DFT results

WRu12 intermetallic [Im-3, cubic], (001) surface, 7.1 Å thick | PET-OMat-S (machine-learned potential) | surface energy: 2.7 J/m²
uranium copper arsenide U2Cu4As5 [I4/mmm, tetragonal], (101) surface, 7.8 Å thick | DFT-PBEsol | surface energy: 1.1 J/m²
(11-20)-oriented MgCdSeTe surface [R3m, rhombohedral], 4.4 Å thick | PET-MAD-S 1.6 (machine-learned potential) | surface energy: 0.3 J/m²
MgYSn2 intermetallic [I4/mmm, tetragonal], (100) surface, 9.0 Å thick | SCAN+rVV10 (remark: doubtful: it includes the strain energy of another functional's geometry) | surface energy: 0.9 J/m²
PdNi intermetallic [P3m1, trigonal], (11-20) surface, 7.9 Å thick | DFT-r2SCAN | surface energy: 1.8 J/m²
Ti3WCo2 [P4/mmm], (110) surface, 8.6 Å film | SevenNet-0 (machine-learned potential) | surface energy: 2.0 J/m²
Ni3Cu2Ga intermetallic [P-3m1, trigonal], (11-20) surface, 7.9 Å thick | DFT-r2SCAN | surface energy: 1.9 J/m²
TiRh8 intermetallic [I4/mmm, tetragonal], (110) surface, 5.7 Å thick | DFT-HSE06 (remark: doubtful: it includes the strain energy of another functional's geometry) | surface energy: 2.4 J/m²
indium bismuth selenide InBiSe2 [R3m, rhombohedral], (11-20) surface, 8.4 Å thick | LAK (remark: doubtful: it includes the strain energy of another functional's geometry) | surface energy: 0.2 J/m²
(11-20)-oriented SrHOBr surface [P63mc, hexagonal], 8.3 Å thick | DFT-PBEsol | surface energy: 0.4 J/m²
thallium astatide (TlAt) [Fm-3m, cubic], (001) surface, 10.5 Å thick | PET-MAD-S 1.6 (machine-learned potential) | surface energy: 0.1 J/m²
TiCoNiCu intermetallic [P4mm, tetragonal], (110) surface, 6.3 Å thick | PBEsol+SOC | surface energy: 2.2 J/m²
lanthanum palladium boride La2Pd6B [P-3m1, trigonal], (0001) surface, 21.2 Å thick | SevenNet-0 (machine-learned potential) | surface energy: 0.6 J/m²
Mg6RhBi2 intermetallic [P-62m, hexagonal], (10-10) surface, 21.1 Å thick | r²SCAN+SOC (remark: doubtful: it includes the strain energy of another functional's geometry) | surface energy: 0.4 J/m²
(110)-oriented D03 Ta3W surface, 9.2 Å thick | r²SCAN+SOC | surface energy: 2.8 J/m²
(010)-oriented InAl2AsSb2 surface [Imm2, orthorhombic], 12.9 Å thick | DFT-HSE06 | surface energy: 0.6 J/m²